Compound; Symmetry; Theory; Remark; Result
half-Heusler SnCoTa; F-43m; PET-OMat-S (machine-learned potential); -; "isotropic shear modulus μ (Hill approximation) 78.94 GPa; isotropic Young's modulus in the Voigt–Reuss–Hill (VRH) scheme 204.4 GPa; elastic modulus C11 302.6 GPa; elastic modulus C12 97.60 GPa; elastic modulus C44 66.21 GPa; polycrystalline Poisson's ratio ν (Hill average) 0.295"
tetragonal Ga2ZnMgSr; I-4m2; PET-OMAD-S (machine-learned potential); -; "isotropic shear modulus μ (Hill approximation) 28.16 GPa; isotropic Young's modulus in the Voigt–Reuss–Hill (VRH) scheme 70.29 GPa; elastic modulus C11 73.23 GPa; elastic modulus C12 29.31 GPa; elastic modulus C13 34.83 GPa; elastic modulus C33 74.82 GPa"
CsK3Li2Sb2; Pm; PET-MAD-S 1.6 (machine-learned potential); -; "isotropic shear modulus μ (Hill approximation) 7.40 GPa; isotropic Young's modulus in the Voigt–Reuss–Hill (VRH) scheme 18.90 GPa; ω_max(Γ) of the simulation cell 458.3 cm^-1; enthalpy of mixing ΔH_mix from the Cmcm end members K2LiSb and Cs2LiSb 6.991 meV per atom; polycrystalline Poisson's ratio ν (Hill average) 0.276; longitudinal wave speed cL in a polycrystal 2.921 km s⁻¹"
monoclinic HgCd4S2Te2Se; Cm; Stillinger-Weber (force field); -; "isotropic shear modulus μ (Hill approximation) 25.68 GPa; isotropic Young's modulus in the Voigt–Reuss–Hill (VRH) scheme 65.96 GPa; ω_max(Γ) of the simulation cell 352.9 cm^-1; enthalpy of mixing ΔH_mix from the Cm end members Cd4HgS2Se3 and Cd4HgS2Te3 -0.447 meV per atom; polycrystalline Poisson's ratio ν (Hill average) 0.284; longitudinal wave speed cL in a polycrystal 3.756 km s⁻¹"
monoclinic Li4Si2Se5S; Cm; DFT-r2SCAN; -; "isotropic shear modulus μ (Hill approximation) 14.83 GPa; isotropic Young's modulus in the Voigt–Reuss–Hill (VRH) scheme 38.75 GPa; ω_max(Γ) of the simulation cell 478.9 cm^-1; enthalpy of mixing ΔH_mix from the Cmc21 end members Li2SiS3 and Li2SiSe3 6.364 meV per atom; polycrystalline Poisson's ratio ν (Hill average) 0.307; longitudinal wave speed cL in a polycrystal 4.119 km s⁻¹"
tetragonal Ti2YS4I; P4/mmm; PET-OMAD-S (machine-learned potential); -; "isotropic shear modulus μ (Hill approximation) 27.64 GPa; isotropic Young's modulus in the Voigt–Reuss–Hill (VRH) scheme 71.95 GPa; elastic modulus C11 160.6 GPa; elastic modulus C12 59.99 GPa; elastic modulus C13 17.93 GPa; elastic modulus C33 79.64 GPa"
rhombohedral TaAu3SeS3; R3m; DFT-HSE06; -; "isotropic shear modulus μ (Hill approximation) 18.56 GPa; isotropic Young's modulus in the Voigt–Reuss–Hill (VRH) scheme 47.16 GPa; enthalpy of mixing ΔH_mix from the P-43m end members Au3TaSe4 and Au3TaS4 -2.836 meV per atom; polycrystalline Poisson's ratio ν (Hill average) 0.270; longitudinal wave speed cL in a polycrystal 2.843 km s⁻¹; S-wave velocity of the polycrystalline material 1.595 km s⁻¹"
rhombohedral Al3CuNi; R3m; SevenNet-0 (machine-learned potential); -; "isotropic shear modulus μ (Hill approximation) 28.24 GPa; isotropic Young's modulus in the Voigt–Reuss–Hill (VRH) scheme 78.36 GPa; elastic modulus C11 137.5 GPa; elastic modulus C12 91.94 GPa; elastic modulus C13 99.67 GPa; elastic modulus C33 210.6 GPa"
tetragonal Al5CuIr4; P4/mmm; PET-MAD-S 1.6 (machine-learned potential); -; "isotropic shear modulus μ (Hill approximation) 90.42 GPa; isotropic Young's modulus in the Voigt–Reuss–Hill (VRH) scheme 232.1 GPa; elastic modulus C11 296.7 GPa; elastic modulus C12 109.0 GPa; elastic modulus C13 151.1 GPa; elastic modulus C33 204.9 GPa"
tetragonal CuNiWTi; P4mm; DFT-HSE06; doubtful; "isotropic shear modulus μ (Hill approximation) 74.26 GPa; isotropic Young's modulus in the Voigt–Reuss–Hill (VRH) scheme 196.7 GPa; elastic modulus C11 310.1 GPa; elastic modulus C12 116.3 GPa; elastic modulus C13 139.4 GPa; elastic modulus C33 268.0 GPa"
CoCuAl3; R3m; SevenNet-l3i5 (machine-learned potential); -; "isotropic shear modulus μ (Hill approximation) 34.08 GPa; isotropic Young's modulus in the Voigt–Reuss–Hill (VRH) scheme 92.07 GPa; elastic modulus C11 156.8 GPa; elastic modulus C12 91.41 GPa; elastic modulus C13 73.07 GPa; elastic modulus C33 142.2 GPa"
rhombohedral Al3Cu3Ni; R3m; EAM (force field); doubtful: it relaxed to a cell whose proportions differ from the given one's by over 8%; "isotropic shear modulus μ (Hill approximation) 24.82 GPa; isotropic Young's modulus in the Voigt–Reuss–Hill (VRH) scheme 67.78 GPa; elastic modulus C11 124.5 GPa; elastic modulus C12 64.12 GPa; elastic modulus C13 58.06 GPa; elastic modulus C33 147.4 GPa"
Cd5S4Se; R-3m; MACE-MPA-0 (machine-learned potential); -; "isotropic shear modulus μ (Hill approximation) 29.36 GPa; isotropic Young's modulus in the Voigt–Reuss–Hill (VRH) scheme 76.97 GPa; elastic modulus C11 105.7 GPa; elastic modulus C12 48.02 GPa; elastic modulus C13 49.14 GPa; elastic modulus C33 106.4 GPa"
orthorhombic MoTiV2O8; Immm; CHGNet 0.3.0 (machine-learned potential); -; "isotropic shear modulus μ (Hill approximation) 57.54 GPa; isotropic Young's modulus in the Voigt–Reuss–Hill (VRH) scheme 156.3 GPa; polycrystalline Poisson's ratio ν (Hill average) 0.358; longitudinal wave speed cL in a polycrystal 7.384 km s⁻¹; S-wave velocity of the polycrystalline material 3.472 km s⁻¹; Debye temperature from elastic constants 525.8 K"
monoclinic Ni6Co2FeMn; P21/m; PET-OMat-S (machine-learned potential); -; "isotropic shear modulus μ (Hill approximation) 84.86 GPa; isotropic Young's modulus in the Voigt–Reuss–Hill (VRH) scheme 219.9 GPa; ω_max(Γ) of the simulation cell 290.9 cm^-1; enthalpy of mixing ΔH_mix from the P21/m end members MnFe3Ni6 and MnCo3Ni6 -6.763 meV per atom; polycrystalline Poisson's ratio ν (Hill average) 0.296; longitudinal wave speed cL in a polycrystal 5.812 km s⁻¹"
Ti3Mo2Co; P4/mmm; EAM (force field); -; "isotropic shear modulus μ (Hill approximation) 67.72 GPa; isotropic Young's modulus in the Voigt–Reuss–Hill (VRH) scheme 177.2 GPa; elastic modulus C11 224.3 GPa; elastic modulus C12 123.7 GPa; elastic modulus C13 125.8 GPa; elastic modulus C33 192.1 GPa"
monoclinic Zn2CaCs2Se4; C2/m; PET-OMAD-S+D3(BJ) (machine-learned potential); -; "isotropic shear modulus μ (Hill approximation) 18.12 GPa; isotropic Young's modulus in the Voigt–Reuss–Hill (VRH) scheme 45.97 GPa; ω_max(Γ) of the simulation cell 251.4 cm^-1; polycrystalline Poisson's ratio ν (Hill average) 0.269; longitudinal wave speed cL in a polycrystal 3.329 km s⁻¹; S-wave velocity of the polycrystalline material 1.873 km s⁻¹"
monoclinic ScKRbSbTe4; P2/m; DFT-PBEsol; -; "isotropic shear modulus μ (Hill approximation) 17.93 GPa; isotropic Young's modulus in the Voigt–Reuss–Hill (VRH) scheme 45.05 GPa; ω_max(Γ) of the simulation cell 206.1 cm^-1; enthalpy of mixing ΔH_mix from the P2/m end members K2ScSbTe4 and Rb2ScSbTe4 4.391 meV per atom; polycrystalline Poisson's ratio ν (Hill average) 0.256; longitudinal wave speed cL in a polycrystal 3.345 km s⁻¹"
monoclinic B3AlNAsP2; Pm; DFT-PBEsol; -; "isotropic shear modulus μ (Hill approximation) 115.3 GPa; isotropic Young's modulus in the Voigt–Reuss–Hill (VRH) scheme 276.5 GPa; ω_max(Γ) of the simulation cell 782.9 cm^-1; enthalpy of mixing ΔH_mix from the Amm2 end members B3AlNP3 and B3AlNAs3 22.45 meV per atom; polycrystalline Poisson's ratio ν (Hill average) 0.199; longitudinal wave speed cL in a polycrystal 9.238 km s⁻¹"
monoclinic PdPt2Fe3; P2/m; EAM (force field); -; "isotropic shear modulus μ (Hill approximation) 58.64 GPa; isotropic Young's modulus in the Voigt–Reuss–Hill (VRH) scheme 160.4 GPa; polycrystalline Poisson's ratio ν (Hill average) 0.367; longitudinal wave speed cL in a polycrystal 4.436 km s⁻¹; S-wave velocity of the polycrystalline material 2.032 km s⁻¹; Debye temperature from elastic constants 290.4 K"
tetragonal Ni2ScP2; I4/mmm; PET-OMat-S (machine-learned potential); -; "isotropic shear modulus μ (Hill approximation) 66.63 GPa; isotropic Young's modulus in the Voigt–Reuss–Hill (VRH) scheme 175.2 GPa; elastic modulus C11 252.6 GPa; elastic modulus C12 71.59 GPa; elastic modulus C13 128.4 GPa; elastic modulus C33 270.6 GPa"
monoclinic GaCo4CaSrB3; C2; MACE-MPA-0 (machine-learned potential); -; "isotropic shear modulus μ (Hill approximation) 40.63 GPa; isotropic Young's modulus in the Voigt–Reuss–Hill (VRH) scheme 108.7 GPa; ω_max(Γ) of the simulation cell 568.4 cm^-1; polycrystalline Poisson's ratio ν (Hill average) 0.338; longitudinal wave speed cL in a polycrystal 5.522 km s⁻¹; S-wave velocity of the polycrystalline material 2.730 km s⁻¹"
monoclinic Nb2AlYO8; C2; DFT-r2SCAN; -; "isotropic shear modulus μ (Hill approximation) 75.45 GPa; isotropic Young's modulus in the Voigt–Reuss–Hill (VRH) scheme 201.1 GPa; polycrystalline Poisson's ratio ν (Hill average) 0.332; longitudinal wave speed cL in a polycrystal 7.403 km s⁻¹; S-wave velocity of the polycrystalline material 3.710 km s⁻¹; Debye temperature from elastic constants 559.7 K"
monoclinic Sn4La4Zn3Mg; C2/m; PET-OMat-S (machine-learned potential); -; "isotropic shear modulus μ (Hill approximation) 29.44 GPa; isotropic Young's modulus in the Voigt–Reuss–Hill (VRH) scheme 74.56 GPa; ω_max(Γ) of the simulation cell 237.0 cm^-1; enthalpy of mixing ΔH_mix from the I4/mmm end members MgLaSn and ZnLaSn 4.49 meV per atom; polycrystalline Poisson's ratio ν (Hill average) 0.266; longitudinal wave speed cL in a polycrystal 3.817 km s⁻¹"
Nb3Se12I; P4/mnc; DFT-PBEsol; -; "isotropic shear modulus μ (Hill approximation) 7.22 GPa; isotropic Young's modulus in the Voigt–Reuss–Hill (VRH) scheme 19.55 GPa; elastic modulus C11 31.37 GPa; elastic modulus C12 12.03 GPa; elastic modulus C13 7.34 GPa; elastic modulus C33 105.2 GPa"
orthorhombic SnAgScS3; Cmcm; MACE-MPA-0 (machine-learned potential); -; "isotropic shear modulus μ (Hill approximation) 15.30 GPa; isotropic Young's modulus in the Voigt–Reuss–Hill (VRH) scheme 39.93 GPa; polycrystalline Poisson's ratio ν (Hill average) 0.305; longitudinal wave speed cL in a polycrystal 3.523 km s⁻¹; S-wave velocity of the polycrystalline material 1.866 km s⁻¹; Debye temperature from elastic constants 217.8 K"
tetragonal AlNiTi2; I4/mmm; MEAM (force field); -; "isotropic shear modulus μ (Hill approximation) 89.27 GPa; isotropic Young's modulus in the Voigt–Reuss–Hill (VRH) scheme 223.5 GPa; elastic modulus C11 262.3 GPa; elastic modulus C12 71.57 GPa; elastic modulus C13 114.1 GPa; elastic modulus C33 226.4 GPa"
Ir8Ni; I4/mmm; SevenNet-0 (machine-learned potential); -; "isotropic shear modulus μ (Hill approximation) 67.06 GPa; isotropic Young's modulus in the Voigt–Reuss–Hill (VRH) scheme 188.0 GPa; elastic modulus C11 427.5 GPa; elastic modulus C12 241.3 GPa; elastic modulus C13 289.1 GPa; elastic modulus C33 366.8 GPa"
Nb6Mo5Co; Immm; PET-OMat-S (machine-learned potential); -; "isotropic shear modulus μ (Hill approximation) 68.56 GPa; isotropic Young's modulus in the Voigt–Reuss–Hill (VRH) scheme 185.1 GPa; polycrystalline Poisson's ratio ν (Hill average) 0.350; longitudinal wave speed cL in a polycrystal 5.691 km s⁻¹; S-wave velocity of the polycrystalline material 2.736 km s⁻¹; Debye temperature from elastic constants 359.3 K"
monoclinic In5P3Sb2; C2; DFT-PBEsol; -; "isotropic shear modulus μ (Hill approximation) 26.48 GPa; isotropic Young's modulus in the Voigt–Reuss–Hill (VRH) scheme 68.44 GPa; polycrystalline Poisson's ratio ν (Hill average) 0.292; calculated Vickers hardness (empirical relation) 3.998 GPa; longitudinal wave speed cL in a polycrystal 4.137 km s⁻¹; S-wave velocity of the polycrystalline material 2.241 km s⁻¹"
Fe6Co3Ni3Pt2; Amm2; EAM (force field); -; "isotropic shear modulus μ (Hill approximation) 66.12 GPa; isotropic Young's modulus in the Voigt–Reuss–Hill (VRH) scheme 177.6 GPa; ω_max(Γ) of the simulation cell 325.8 cm^-1; enthalpy of mixing ΔH_mix from the I4mm end members Fe3Co3Pt and Fe3Ni3Pt -0.109 meV per atom; polycrystalline Poisson's ratio ν (Hill average) 0.343; longitudinal wave speed cL in a polycrystal 4.985 km s⁻¹"
triclinic Zn2Ba4AsP3; P1; SevenNet-0 (machine-learned potential); -; "isotropic shear modulus μ (Hill approximation) 13.24 GPa; isotropic Young's modulus in the Voigt–Reuss–Hill (VRH) scheme 34.58 GPa; ω_max(Γ) of the simulation cell 245.1 cm^-1; polycrystalline Poisson's ratio ν (Hill average) 0.306; longitudinal wave speed cL in a polycrystal 3.262 km s⁻¹; S-wave velocity of the polycrystalline material 1.724 km s⁻¹"